Computed values

When CsRbNpCl6 [P-31c] is calculated with r²SCAN+rVV10, the volume is 35.3 Å³ per atom.
When CeCu2Al3 [P6/mmm, #191] is calculated with r²SCAN, the plasma energy ħω_p is 3.94 eV, the Fermi velocity vF (rms) is 5.28 ×10⁵ m/s, the ρλ is 18.1 ×10⁻¹⁶ Ω m², the ωp,min is 3.62 eV, the largest principal value of ωp is 4.09 eV and the ρλ product along the best axis is 16.5 ×10⁻¹⁶ Ω m².
We ran r²SCAN on Nd2HgO4 [C2/m, #12] and found that its C44 is 31.8 GPa, its C55 is 48.2 GPa, its C66 is 54.4 GPa, its C15 is -35.3 GPa, its C25 is -19.8 GPa and its C35 is -13.1 GPa.
We ran r²SCAN on W3Ru [Pm-3n, #223] and found that its R(450 nm) is 63 %, its R(550 nm) is 61 %, its R(633 nm) is 62 % and its R(650 nm) is 62 %.
When LaCoAs2 [P4/nmm, #129] is calculated with r²SCAN, the net spin moment is 0.00 Bohr magnetons per atom.
We ran r²SCAN+rVV10 shifted to the HSE06 gap on C12H10ClN3O4 [P-1, #2] and found that its direct-transition absorption onset at α = 1 × 10⁴ cm⁻¹ is 3.07 eV, its calculated energy difference ΔE (absorption onset minus band gap) is 0.04 eV, its direct-transition absorption onset at α = 10 × 10⁴ cm⁻¹ is 4.09 eV, its direct absorption coefficient at 589 nm is 0.00 per μm and its ideal PCE at 0.5 μm absorber thickness (direct transitions only) is 3.6 %.
We ran r²SCAN + SOC on C15H14ClN [Cc, #9] and found that its spin-splitting energy ΔE (VB) is 0.00 meV and its conduction-band spin splitting is 0.00 meV.
We ran r²SCAN on Sc6RuIn2 [P-62m] and found that its first-neighbor distance r(Sc–Ru) is 2.65 Å and its first-neighbor distance r(Sc–In) is 3.08 Å.
When C9H8O4 [P-1] is calculated with r²SCAN+rVV10, the heat of formation is -0.30 eV/atom.
Experiment gives Rb2O2 (Immm) a density of 3.65 g/cm³ (273 K). We ran r²SCAN on rubidium peroxide [Cmce, #64] and found that its energy above hull (E_hull) is 0.0 meV atom⁻¹, its atomisation energy per atom is 2.92 eV/atom and its ρ is 3.82 g/cm3.
We ran r²SCAN on Rb3Na2AgF9 [C2/m, #12] and found that its on-site magnetic moment m_Ag is 0.55 μB.
When Rb2PaAt6 [Fm-3m, #225] is calculated with r²SCAN+rVV10, the net spin moment is 0.00 Bohr magnetons per atom.
When LaY2Cu2Al7 [R-3m, #166] is calculated with r²SCAN, the maximum ρλ over the transport axes is 23.5 ×10⁻¹⁶ Ω m².
When Y4MgRuZn2 [R-3m, #166] is calculated with r²SCAN, the bare intraband plasma frequency ħω_p is 3.36 eV, the minimum Drude plasma frequency over polarization directions is 2.60 eV, the lowest plasmon excitation energy is 12.23 eV, the total solar absorptance of an opaque surface is 44 %, the visible light transmittance of a 10 nm film is 27 % and the energy width ΔE of the hyperbolic window is 0.00 eV.
We ran r²SCAN on CaNiGa3Ge [I4mm, #107] and found that its real part ε1 of the complex permittivity for 633 nm light is -0.54 and its Im(ε) at 633 nm is 30.
We ran r²SCAN on CaYPt4Sn2 [P-6m2] and found that its heat of formation is -0.95 eV/atom.
We ran r²SCAN on Al3Np(BO3)4 [C2] and found that its heat of formation is -3.01 eV/atom.
When K2NaCa2TiSi7O19(OH) [P-1] is calculated with r²SCAN, the C24 is -11.3 GPa, the C25 is 1.4 GPa, the C26 is -2.4 GPa, the C34 is -13.3 GPa, the C35 is 7.4 GPa and the C36 is 1.3 GPa.
When C12H17N3O2 [P-1, #2] is calculated with r²SCAN+rVV10 shifted to the HSE06 gap, the n∞ is 1.75, the ε∞ is 3.06, the refractive index n (λ = 589 nm) is 1.82, the optical anisotropy Δn in the long-wavelength limit is 0.506, the Δn at 589 nm is 0.618 and the Vd is 14.
When ZrNi2Ga3 [P6/mmm, #191] is calculated with r²SCAN, the C11 is 249 GPa, the C12 is 99.6 GPa, the C13 is 96.2 GPa, the C33 is 308 GPa and the C44 is 95.1 GPa.
We ran r²SCAN on SrHfO3 [P4/mbm] and found that its linear pressure coefficient of Eg is 9.4 meV/GPa, its calculated change in band gap per unit volumetric strain is -1.53 eV, its calculated rate of change of the minimum vertical gap with the natural logarithm of volume is 0.47 eV and its bulk modulus −V(∂P/∂V) is 162 GPa.
We ran r²SCAN on Y3MgCu3 [Cmcm, #63] and found that its Im ε_inter at ħω = 0.5 eV is 90, its Im ε_inter at ħω = 0.75 eV is 56, its Im ε_inter at ħω = 1 eV is 40, its Im ε_inter at ħω = 1.25 eV is 30, its Im ε_inter at ħω = 1.5 eV is 21 and its Im ε_inter at ħω = 2 eV is 11.
When La2NiPt4Si3 [P-4m2, #115] is calculated with r²SCAN, the per-atom electron population of the occupied La(5d) states is 2.2, the band center ε_5d − EF of occupied La states is -2.94 eV, the per-atom electron population of the occupied La(4f) states is 0.2, the band center ε_4f − EF of occupied La states is -2.28 eV, the per-atom electron population of the occupied Ni(3d) states is 8.9 and the band center ε_3d − EF of occupied Ni states is -1.38 eV.
We ran r²SCAN+rVV10 on C14H12N2NiO2 [P21/c, #14] and found that its volume is 9.2 Å³ per atom.